Calculated properties

We ran a hydrogen-like model (on r2SCAN+rVV10's band mass) on a Br atom occupying a Te lattice site in B2 SrTe (remark: a hydrogen-like estimate) and found that its deepest defect level from the nearest band edge (HSE06) is 0.01 eV and its HSE06 bromine donor ionization energy is 0.01 eV. We ran r2SCAN meta-GGA on HgBiAs (No. 156) and found that its ρ is 9.18 g/cm^3, its ΔE vs. competing phases is 76 meV atom⁻¹, its cohesive energy is 1.82 eV atom⁻¹ and its total DOS at the Fermi energy is 0.23 per eV per atom. We ran GGA-PBEsol on CaNiBN (No. 129) and found that its theoretical band gap is 0.00 eV. We ran DD-r2SCANH with spin-orbit coupling on Ba3In2P4 (C2/c) and found that its bandgap difference (lowest direct − fundamental, DD-r2SCANH) is 0.00 eV. We ran r2SCAN meta-GGA on Tl2Ir2O7 pyrochlore and found that its theoretical band gap is 0.00 eV. When LaCrSb3 (No. 57) is calculated with r2SCAN+rVV10, the shear modulus of elasticity is 35 GPa and the E-modulus is 90 GPa. We ran r2SCAN+rVV10 on M'-type GdTaO4 and found that its shear modulus of elasticity is 77 GPa and its E-modulus is 199 GPa. When RbBaPS4 (No. 62) is calculated with HSE06 hybrid DFT, the volume per atom is 29.2 Å³ per atom. We ran r2SCAN meta-GGA on YGe5 (No. 63) and found that its ΔHf is -0.15 eV atom⁻¹. We ran r2SCAN meta-GGA on Co3Pb5Ge (C2/m) and found that its theoretical band gap is 0.00 eV. We ran r2SCAN meta-GGA on Mn2Ir (No. 139) and found that its volume per atom is 14.1 Å³ per atom. We ran r2SCAN+rVV10 on ordered MgTe0.25Se0.75 (No. 215) and found that its ΔHf is -1.33 eV atom⁻¹. When NaMgN (P4/nmm) is calculated with r2SCAN meta-GGA, the ΔHf is -0.45 eV atom⁻¹. We ran r2SCAN+rVV10 on Zr5Ge3 (No. 193) and found that its elongation of the Wulff shape is 1, its flatness of the equilibrium crystal habit is 1.1, its fraction of the Wulff shape covered by the predominant {hkl} family is 36 %, its area-averaged γ of the equilibrium crystal shape (ECS) is 2.071 J/m^2, its nanoparticle formation energy (size 5 nm) is -0.580 eV atom⁻¹ and its particle sphericity from the Wulff construction is 0.96. We ran r2SCANh on Sr24Ge7O36(CO4) (I-4m2) and found that its ΔHf is -2.75 eV atom⁻¹. We ran r2SCAN+D4 on Y3C2 (P-3m1) (orbitals: C Y) and found that its relative contribution of carbon s orbitals to the Fermi-level density of states of an unsupported layer is 1 %, its proportion of carbon p states in the Fermi-level density of states of the isolated monolayer is 8 %, its relative contribution of yttrium s orbitals to the Fermi-level density of states of an unsupported layer is 21 % and its Y-d fraction of N(EF) for the isolated layer is 65 %. We ran r2SCAN meta-GGA on interstitial Cl in kotulskite (PdTe) (P63/mmc) and found that its Cl–host binding energy for a single guest atom is -1.21 eV, its relaxation volume of one Cl interstitial is 29.0 Å^3 and its change in total magnetic moment of the cell on adding one Cl atom is 0.00 μB. When GaAl2P3 (No. 9) is calculated with r2SCAN meta-GGA, the volume per atom is 20.4 Å³ per atom. When BaMg2Bi2 (No. 164) is calculated with r2SCAN meta-GGA, the ΔHf is -0.80 eV atom⁻¹. When GaOF (Pnma) is calculated with HSE06 hybrid DFT, the volume per atom is 11.4 Å³ per atom. When CuHg8Zn7O16 (No. 2) is calculated with r2SCANh, the theoretical band gap is 1.68 eV. We ran RPBE on the (201) Hf2TaSi2 surface (No. 127) (remark: on (201), next to Hf and Ta, at a higher saddle than the lowest, with the bond at 1.36 Å) and found that its CO dissociation TS energy (RPBE) is -0.59 eV. We ran HSE06 hybrid DFT on RbInTe2 (No. 140) and found that its total magnetic moment per atom is 0.00 μB/atom. We ran r2SCAN, against HSE06's band edges on Ir on Ga's site in beta-Ga2O3 (C2/m) and found that its donor transition level below the conduction band minimum is 1.75 eV and its min(ET − EV, EC − ET) for the deepest defect level is 1.75 eV. When a neutral N vacancy in HfZr5N5 (No. 12) (N-rich growth conditions) is calculated with r2SCAN meta-GGA, the formation enthalpy is 3.69 eV. When ThNi2In (No. 51) is calculated with r2SCAN meta-GGA, the ΔHf is -0.45 eV atom⁻¹. When La8TiIr24Al15 (Cmm2) is calculated with r2SCAN meta-GGA, the ρ is 12.16 g/cm^3, the ΔE vs. competing phases is 45 meV atom⁻¹, the cohesive energy is 6.35 eV atom⁻¹ and the total DOS at the Fermi energy is 0.56 per eV per atom. When interstitial As in pyrochlore Sc2Si2O7 (Fd-3m) is calculated with r2SCAN, against HSE06's band edges, the donor transition level below the conduction band minimum is 1.25 eV, the EA − EV is 4.42 eV and the min(ET − EV, EC − ET) for the deepest defect level is 2.58 eV. When TiHSe (No. 187) is calculated with r2SCAN+rVV10, the total magnetic moment per atom is 0.29 μB/atom. We ran r2SCAN meta-GGA on Zr5Co4Ni (No. 63) and found that its volume per atom is 16.4 Å³ per atom. We ran GGA-PBEsol on the (112) Ti2Si surface (No. 140) and found that its workfunction is 3.76 eV. When thortveitite-type In2Ge2O7 is calculated with HSE06 hybrid DFT, the HSE06 Fermi surface complexity factor for electrons is 1, the me* (HSE06, lightest direction) is 0.27 mₑ, the me* (HSE06, heaviest direction) is 0.30 mₑ, the assured Nv*K* for electrons (HSE06) is 1, the assured electron DOS mass mde calculated with the HSE06 hybrid functional is 0.28 mₑ and the minimum vertical separation between the two lowest conduction bands near the CBM (HSE06, up to 5 eV) is 4.62 eV.